compound	space group	method	remark	result
MoScO4	C2/m	r²SCAN	-	mean surface energy of the equilibrium shape 1.03 J/m²; share of the equilibrium shape on its main form of face 23 %; flatness of the equilibrium shape 1.13; elongation of the equilibrium shape 1.207; sphericity of the equilibrium shape 0.93; formation energy of a 5 nm particle -2.714 eV per atom
In2BaO4	Pnma	r²SCAN	-	mean surface energy of the equilibrium shape 1.065 J/m²; share of the equilibrium shape on its main form of face 32 %; flatness of the equilibrium shape 1.12; elongation of the equilibrium shape 1.09; sphericity of the equilibrium shape 0.94; formation energy of a 5 nm particle -2.049 eV per atom
Gd4Ni3Bi8	P-42m	r²SCAN	-	mean surface energy of the equilibrium shape 0.73 J/m²; share of the equilibrium shape on its main form of face 48 %; flatness of the equilibrium shape 1.03; elongation of the equilibrium shape 1; sphericity of the equilibrium shape 0.95; formation energy of a 5 nm particle -0.405 eV per atom
NbTi2Si2	P4/mbm	GGA-PBEsol	-	mean surface energy of the equilibrium shape 2.452 J/m²; share of the equilibrium shape on its main form of face 51 %; flatness of the equilibrium shape 1.06; elongation of the equilibrium shape 1; sphericity of the equilibrium shape 0.96; formation energy of a 5 nm particle -0.533 eV per atom
SrAcIn4Bi4	P-3m1	r2SCAN+rVV10	with most of the surface rearranged	mean surface energy of the equilibrium shape 0.394 J/m²; share of the equilibrium shape on its main form of face 48 %; flatness of the equilibrium shape 1; elongation of the equilibrium shape 1.09; sphericity of the equilibrium shape 0.91; formation energy of a 5 nm particle -0.300 eV per atom
V4Ag3O12	P2/c	r²SCAN	-	mean surface energy of the equilibrium shape 0.38 J/m²; flatness of the equilibrium shape 1.19; elongation of the equilibrium shape 1.42
Ga6Zr5Sc5	Amm2	r²SCAN	-	mean surface energy of the equilibrium shape 1.56 J/m²; flatness of the equilibrium shape 1.051; elongation of the equilibrium shape 1.03; sphericity of the equilibrium shape 0.96; formation energy of a 5 nm particle -0.310 eV per atom
InAg3Sr2	Cm	GGA-PBEsol	-	mean surface energy of the equilibrium shape 0.667 J/m²; share of the equilibrium shape on its main form of face 20 %; flatness of the equilibrium shape 1.12; elongation of the equilibrium shape 1.15; sphericity of the equilibrium shape 0.93; formation energy of a 5 nm particle -0.180 eV per atom